{"formula": "O-vacancy defect near the interface between HfSiO4 and Si(001)", "case": "lower Si(001)/HfSiO4 interface (no. 2), 7.4 Å into the amorphous HfSiO4, site bonded to 1 Hf + 1 Si", "xc": "HISS", "remark": "one site in one model; not converged with the cell's size; a lower structure may be missing; the same calculation in HSE06 missed its lab check", "Et − Ev (+2/0), Si [eV]": 0.45}
{"formula": "reaction RhCp(CO)2(g) + 1/2 CH3OH(g) → Rh(s) + CpH(g) + 1/2 HCHO(g) + 2 CO(g)", "xc": "rev-vdW-DF2", "remark": "this method missed its lab check, putting depositions too far uphill", "ΔE_rxn (electronic) [eV]": 1.93, "ΔG at 200 °C with each gas at 1 bar [eV]": 0.40, "ΔG at 300 °C with each gas at 1 bar [eV]": 0.12, "ΔG at 400 °C with each gas at 1 bar [eV]": -0.15}
{"formula": "MeOH adsorbed on GaN(0001), with H on three in four of the top Ga atoms", "case": "0.95 intact molecules per nm²", "xc": "ωB97M-V//r2SCAN+rVV10", "remark": "not checked against measurements; the slab has an unscreened polarization field", "energy of adsorption, negative when adsorption is favorable [eV]": -1.56}
{"formula": "monoclinic hafnia", "case": "C–Li complex (C_O–Li_i), charge 0, spin 1/2, on the O site with 4 Hf at a mean 2.20 Å, about C1 symmetry, nucleus: O with 3 Hf at 2.04 to 2.15 Å, 2.9 Å from the atom with the most spin", "xc": "PBEsol on HSE06 geometries", "remark": "the sign means little, as η is near 1", "¹⁷O quadrupole coupling constant [MHz]": -0.52}
{"formula": "cubic magnesia", "sg": "Fm-3m, No. 225", "case": "Al interstitial defect (Al_i), in the most stable geometry along its diffusion pathway", "xc": "DFT (r2SCAN)", "remark": "not checked against measurements", "lowest principal elastic dipole moment at charge +1 and EF = Ev (positive sign: defect expands the lattice) [eV]": 23.8, "middle principal elastic dipole moment at charge +1, Fermi level at VBM (sign convention: positive expands the crystal) [eV]": 23.8, "maximum eigenvalue of the elastic dipole tensor Pij for q = +1 and EF = E_VBM (positive = expansive) [eV]": 43.6}
{"formula": "vitreous Sc2O3", "case": "one H2 molecule", "xc": "rev-vdW-DF2 on r2SCAN+rVV10 geometries", "remark": "not checked against measurements; a learned potential made the glass; for the intact gas, which may also react with the glass", "insertion energy at the most favorable site (from the gas phase, negative when bound, median across 5 cells) [eV]": 0.50}
{"formula": "CH2CHCH* → CHCHCH* + H* on δ-Ni2Si(100) (b < a < c), Ni-terminated, 15.3 Si nm⁻² precoverage", "case": "simulation cell of 1.05 nm² in the surface plane", "xc": "optB88-vdW//rev-vdW-DF2", "remark": "not checked against measurements; the surface itself rearranges", "reaction energy with each species adsorbed separately [eV]": 0.22}
{"formula": "IrCl(CO)3* + Zn* → Ir(CO)3* + ZnCl* on Ir(111) (15.5 Zn/nm² precoverage)", "case": "simulation cell of 1.03 nm² in the surface plane", "xc": "harmonic transition-state theory on optB88-vdW//rev-vdW-DF2", "remark": "the same calculation in rev-vdW-DF2 missed its lab check on clean surfaces' barriers; it may split as it lands; the barrier may be too low, as DFT didn't follow the whole path; DFT didn't follow the whole path; may be too fast, as any rise to the separated fragments isn't counted", "200 °C forward rate constant per site at unit coverages, log10(k/s⁻¹)": 11.1, "300 °C forward rate constant per site at unit coverages, log10(k/s⁻¹)": 11.3, "400 °C forward rate constant per site at unit coverages, log10(k/s⁻¹)": 11.4}
{"formula": "hexagonal molybdenum monocarbide", "sg": "P-6m2, No. 187", "case": "Bi replacing Mo (Bi_Mo), chemical potentials bounded by the elemental phases or spontaneous vacancy formation, competing compounds not considered", "xc": "DFT (r2SCAN)", "remark": "not checked against measurements", "Bi impurity formation energy in the Mo-rich limit, referenced to bulk Bi [eV]": 7.82, "Bi impurity formation energy in the C-rich limit, referenced to bulk Bi [eV]": 7.39}
{"formula": "Be-Sn co-doped h-BN-like GaN (25% Be, 25% Sn of cation sites), constrained to be planar", "case": "zero pressure, one Ga24Be12Sn12N48 SQS", "xc": "DFT (LDA)", "remark": "not checked against measurements", "total energy relative to the wurtzite structure [meV per formula unit]": 356.5}
{"formula": "TaN", "sg": "P-62m", "case": "Y migration by the vacancy mechanism, on Ta's site, paired with a vacancy of Ta, rich limits set by the pure elements or spontaneous vacancies, ignoring other compounds", "xc": "optB86b-vdW on r2SCAN geometries", "remark": "the same calculation in r2SCAN missed its lab check; may not be converged with the cell's size; diffusion in real samples may be far faster", "Ta-rich activation energy for diffusion via equilibrium vacancies [eV]": 6.68, "N-rich activation energy for diffusion via equilibrium vacancies [eV]": 3.99}
{"formula": "bare (10-10) surface of AlN", "case": "band of the antisymmetric Al-N stretch of N bonded to three Al and Hf (the 3rd highest in wavenumber of 3 such; one mode per cell) at the reacting site after the step Hf(NMe2)4 → Hf(NMe2)3* + NMe2*, lateral cell size 0.9 nm²", "xc": "rev-vdW-DF2", "remark": "the product may have lower forms", "harmonic vibrational frequency [cm⁻¹]": 659}